Compound; Symmetry; System; Method; Median mean free path of heat carriers [nm]; Median velocity of the phonons responsible for heat conduction [km s⁻¹]; Median lifetime of heat-carrying phonons [ps]
ferroelectric Al2BaO4; -; 300 K; r²SCAN; 0.97; 1.8; 0.57
BiO2; C2/c; at 600 K; r²SCAN; 7.3; 2.0; 4.1
half-Heusler ZrNiGe; F-43m; at 300 K; r²SCAN; 46; 3.1; 13
ZrMg2O4; #12; 600 K; r²SCAN; 31; 4.2; 6.2